- KRb2Nb3O9 [P3m1]: r²SCANh (remark: doubtful: it includes the strain energy of another functional's geometry) formation energy referenced to the R3m phases of KNbO3 and RbNbO3 2.417 meV/atom